Calculated properties

Within r2SCAN+SOC, the point defect Hf_Nb in Nb₈Fe₂PdSb₄ (C2) (1 in every 16 substituted) (remark: doubtful: it includes the strain energy of another functional's geometry) is found to have a substitution energy of -0.40 eV.